DFT results

monoclinic Al2B4SbAs5 (space group Cm, no. 8) was studied in DFT-r2SCAN, where its density of states N(E) averaged over approximately EF ± 0.4 eV equals 0.117 states/eV per atom.

Within DFT (LDA), monoclinic PtMo2NbTe8 (space group P2/m, no. 10) is found to have a density of states N(E) averaged over approximately EF ± 0.4 eV of 0.707 states/eV per atom.